Simulation summary

Within DFT-r2SCAN, diffusion of the pair of substitutional Cr and a vacancy on Al sites along the (01-12) twin boundary in corundum Al2O3 (charge -3) (remark: not checked against measurements; no finite-size charge correction) is found to have a migration energy barrier in the [2-1-10] direction of 1.70 eV, a migration energy barrier in the [01-1-1] direction of 2.34 eV and a lowest-direction migration energy relative to bulk of -1.30 eV. thermal ALD of Ir on Ir(111) from IrCl(CO)3, then N2O (doses: 10 Pa for 2 s then 100 Pa for 10 s, with 5 s purges) was studied in a mean-field microkinetic model on rev-vdW-DF2 (worse than guessing on published processes) (remark: this model missed its lab check; the model has no sink for the precursor's carbon, so any that stays limits growth; by-products leave only because the model's crowding weakens their binding; unlimited, CVD-like growth from an endless supply of gas), where its net per-cycle Ir growth at 300 °C equals 46 atoms/nm². The initial uptake of (benzene)(1,3-cyclohexadiene)ruthenium after the inhibitor bis(dimethylamino)dimethylsilane (100 Pa; a layer with a one-molecule gap in each cell wherever it stays) on clean Ru(0001) compared with amorphous SiO2 with an OH density of 4.1 nm⁻² (precursor at 10 Pa) was studied in transition-state theory on rev-vdW-DF2//r2SCAN+rVV10 (no better than guessing on published processes) (remark: this method missed its lab check on sticking probabilities; first steps on ideal surfaces, not a film's selectivity; one patch of a glass that a learned potential made; the limits are for a further step that takes 1 s or no time; the slab has a lower form; this approach missed its lab check on selectivity; uptake on Ru(0001) may be too high; uptake on SiO2 is rough), where its lower bound on the base-10 logarithm of the uptake rate on Ru(0001) relative to SiO2 at 250 °C equals 17.7 and its upper estimate of log10 of the uptake rate on Ru(0001) relative to SiO2 at 250 °C equals 19.2. The reaction O-SiH3* + H2O → O-SiH2(OH)* + H2 (co-reactant's ligand exchange; following O-H* + SiH3(NiPr2) → O-SiH3* + HNiPr2; the grafted Si is bonded to one O of the surface) on alpha-cristobalite SiO2 (101) surface, single silanol coverage 4.9 /nm² (1.63 nm² cell) was studied in ωB97M-V//r2SCAN+rVV10 (remark: r2SCAN+rVV10 missed its lab check on barriers), where its activation energy from the adsorbed state equals 1.50 eV, its energy of the transition state above the separated reactants equals 0.85 eV and its reverse barrier height with respect to the products in their adsorbed state equals 2.20 eV. Within rev-vdW-DF2, Si3H8(a) → SiH3SiH2(a) + SiH3(a) at the Si-terminated MoSi2(112) surface, tetragonal polymorph is found to have a d_TS(Si–Si) of the breaking bond of 2.58 Å, a transition-state imaginary-mode wavenumber with immobile slab atoms, sign dropped of 167 cm^-1, a net Bader charge of the adsorbate at the transition state of 0.01 e and a zero-point vibrational energy correction to the forward reaction barrier of -0.03 eV. Within DFT-r2SCAN, (Mg, Hf) co-doped layered hexagonal AlN with 25% Mg and 25% Hf on the cation sites, layers held flat (stress-free, one quasi-random Al24Mg12Hf12N48 cell) (remark: not checked against measurements) is found to have a lattice constant a of 3.487 Å and a c-axis lattice parameter of 4.333 Å. Within RPBE on rescaled r2SCAN geometries, S trapped at a vacancy of Si in NiSi (Pnma) (S next to 6 Ni and 2 Si, including the vacancy's formation, S taken from S2 gas, removed Si referred to the pure element) (remark: not checked against measurements) is found to have a heat of solution without zero-point correction of 0.79 eV and an E_sol incl. r2SCAN ZPE of 0.82 eV. Mercury replacing gallium (Hg_Ga) in gallium nitride GaN (net spin 2 μB at charge +1 and 1 μB at charge 0) was studied in HSE06 + one-dimensional multiphonon theory (remark: near or past the s-wave limit, so it only shows fast capture; such values missed their lab check badly, and real capture can be far faster), where its hole-capture cross section of the 0 charge state at 300 K, direct multiphonon process equals 2.9e-14 cm², its hole-capture cross section of the 0 charge state at 150 K, direct multiphonon process equals 4.7e-14 cm², its hole-capture cross section of the 0 charge state at 450 K, direct multiphonon process equals 2.1e-14 cm², its hole capture coefficient C_p at 300 K by direct multiphonon capture, initial charge state 0 equals 2.9e-07 cm³/s and its apparent activation energy E_σ for hole capture at charge 0, from the cross-section near 300 K equals -0.02 eV.